According to TASK, LiHfNO (Pmmn) has a mean electron mass of 0.63 m_e.